First-principles data

Q: What does PET-OMat-S (machine-learned potential) give for PtNi3Ge2Si2 (space group Pm)?
A: The formation energy per atom is -0.41 eV per atom.

Task: estimate the DFT (PBE) result for BiAu₃ (space group Pmmn) (remark: doubtful: it relaxed to a cell whose proportions differ from the given one's by over 8%).
Answer: formation energy per atom 0.02 eV per atom

Q: What does DFT (PBE) give for anti-NiAs-type NbN?
A: The formation energy per atom is -1.14 eV per atom.
In experiments on NbN (phase not stated), the formation enthalpy is -59 kcal/mol (298 K).

Q: What does DFT-LDA give for Pb₂SSe (space group P4/nmm) (remark: doubtful: it includes the strain energy of another functional's geometry)?
A: The formation energy per atom is -0.57 eV per atom.